PBEsol predicts that MoSiB4 (Immm) has a longitudinal wave velocity of the polycrystalline aggregate of 9.802 km s⁻¹, a polycrystalline transverse sound velocity of 6.154 km s⁻¹ and a Debye temperature (elastic) of 984.5 K.
PBEsol gives GaIn3B2P6 (No. 156) a formation energy from the elements of 0.03 eV atom⁻¹.
PBEsol predicts that Co2Ru2YLaB4 (No. 21) has a bulk modulus K of 133 GPa.
HISS predicts that Zn2AgLa (No. 216) (remark: without LO-TO splitting) has a highest optical phonon frequency at Γ of 159 cm^-1.
HSE06+D3(BJ) predicts that AuPSe4 (No. 2) has a bulk modulus K of 20 GPa.
rVV10 gives Zn2Pb3Se5 (No. 160) (remark: without LO-TO splitting) a highest optical phonon frequency at Γ of 225 cm^-1.
rev-vdW-DF2 predicts that ZnMgBaSe3 (No. 63) has a hole eff. mass (directional harmonic avg.) of 0.447 m_0.
PBEsol gives K2AlGaSe4 (I-4) a formation energy from the elements of -0.99 eV atom⁻¹.
PBEsol predicts that Zn4Hg2Se4TeS (Cm) (remark: without LO-TO splitting) has a highest optical phonon frequency at Γ of 266 cm^-1.
r2SCAN predicts that Ba4PbO5 (I4) (+3% biaxial strain in the (001) plane, other dimensions held) (remark: without LO-TO splitting) has a highest optical phonon frequency at Γ of 405 cm^-1.
rVV10 gives H3SBr (R3m) (-1.5% uniaxial strain along [1-100]) a lowest optical-branch frequency at the BZ center (negative for an imaginary mode) of 121.3 cm^-1.
BEEF-vdW gives PtZrS2Se2 (No. 6) (remark: doubtful: the cell and its end members may not have kept one structure) a PtSSe–ZrSSe mixing energy (P3m1 endmembers as reference) of 61.67 meV atom⁻¹.
PBEsol gives Zn6Cu2Ag2LuLa (No. 44) a formation energy from the elements of -0.25 eV atom⁻¹.
PBEsol gives Ni5Ge (Cmmm) (on the lattice of Ni5Si) a mean density of states in a window of roughly ±0.2 eV centred on EF of 1.297 states/eV per atom, a degree of spin polarisation around EF of -5.73 % and a max. atomic spin moment ms of 0.039 μ_B.
PBEsol gives Zn4Ca2S5Se (No. 156) an electron effective mass m* of 0.18 m_0.
LDA predicts that AlLiNaKH6 (No. 216) (remark: doubtful: it includes the strain energy of another functional's geometry) has a K2LiAlH6–Na2LiAlH6 mixing energy (Fm-3m endmembers as reference) of 5.047 meV atom⁻¹.
PBEsol predicts that Ag3AsSe4 (No. 215) has a Hill shear modulus of 10.43 GPa, a VRH Young's modulus of 29.52 GPa, a c11 of 65.25 GPa, a c12 of 54.25 GPa, a c44 of 15.99 GPa and a Voigt-Reuss-Hill Poisson ratio ν_VRH of 0.415.
PBEsol predicts that SnZn2TeSe3 (No. 8) has a formation energy from the elements of -0.43 eV atom⁻¹.
PET-OMat-S (machine-learned potential) gives In4YAs5 (No. 119) a formation energy from the elements of -0.37 eV atom⁻¹.
r2SCAN gives AlGaAsSb (No. 25) (-0.5% biaxial strain in the (001) plane) a lowest optical-branch frequency at the BZ center (negative for an imaginary mode) of 70.17 cm^-1, a directionally averaged lattice thermal conductivity κL at 300 K of 38.55 W/m·K and a κl,avg (300 K, no isotope scattering) of 39.26 W/m·K.
MACE-MPA-0 (machine-learned potential) gives Ta2AlScO8 (No. 44) (remark: without LO-TO splitting) a highest optical phonon frequency at Γ of 826 cm^-1.
r2SCAN predicts that Al4AuCu (I422) has a calculated density of 6.425 g/cm^3, an average distance from each atom to its closest neighbor of 2.603 Å, a length of lattice vector a of 6.164 Å, a cell length c of 5.012 Å and a mean Al-site bond distance (CN = 15) of 3.006 Å.
PBEsol gives SnLi2O3 (No. 65) an average volume per atom of 10.4 Å^3/atom.
HSE06 predicts that MoNAs (No. 12) has a mean density of states in a window of roughly ±0.2 eV centred on EF of 0.293 states/eV per atom.
r2SCAN predicts that HfLaNaO4 (No. 129) (on the lattice of NaLaTiO4) has a lowest optical-branch frequency at the BZ center (negative for an imaginary mode) of -45.90 cm^-1, an average high-frequency dielectric constant of 3.815, a n_avg (long-wavelength limit, mean over directions) of 1.953 and a birefringence (ne − no) of -0.033.
PET-OMat-S (machine-learned potential) gives AgPt8 (No. 139) an average volume per atom of 15.8 Å^3/atom.
rev-vdW-DF2 gives Ga5InBSb7 (No. 160) (remark: doubtful: it includes the strain energy of another functional's geometry) a formation energy from the elements of 0.05 eV atom⁻¹.
WC predicts that CdAl4Sb4S (R3m) has a hole eff. mass (directional harmonic avg.) of 0.200 m_0.
PBEsol gives BiCuS2 (No. 166) a formation energy from the elements of -0.21 eV atom⁻¹. Measurements on BiCuS2 (Pnma) find a formation enthalpy of -0.3581 eV/atom (298 K, EMF).
HSE06+D3 predicts that SO2Cl2 (No. 43) (at 4 GPa) (remark: doubtful: it relaxed to a cell whose proportions differ from the given one's by over 8%; without LO-TO splitting) has a highest optical phonon frequency at Γ of 1428 cm^-1.
MS-PBEl gives GaRh2BaAs (No. 107) (+1% biaxial strain in the (100) plane, other dimensions held) a mean density of states in a window of roughly ±0.2 eV centred on EF of 0.263 states/eV per atom.
GFN1-xTB (tight binding) predicts that zinc blende BeSe (No. 216) has an average volume per atom of 17.0 Å^3/atom.